Simulation summary

tetragonal TiSrO3, Ir(Ti), charge 0, spin 1/2, about C1 symmetry, nucleus: Ti with 6 O at 1.88 to 2.03 Å, 3.91 Å from the atom with the most spin, mean of 2 alike | PBEsol on HSE06 geometries (remark: hardly checked against measurements for such a metal; some of the distortion may be the host's own) | isotropic HFCC of titanium-47: 0.83 MHz | axial component of the ⁴⁷Ti hyperfine tensor, (A∥ − a_iso)/2: 0.19 MHz
rutile (TiO2), nearest-neighbor Mg(Ti)–H(i) pair, charge 0, spin 1/2, about C1 symmetry, nucleus: Ti with 6 O at 1.84 to 2.09 Å, 2.09 Å from the atom with the most spin | DD-PBE0 on HSE06 geometries (remark: this charge is never the stable one) | isotropic HFCC of titanium-47: 3.09 MHz | axial component of the ⁴⁷Ti hyperfine tensor, (A∥ − a_iso)/2: -0.17 MHz | ⁴⁷Ti QCC: -20.1 MHz | net spin within the atom's Voronoi cell: -0.019 electrons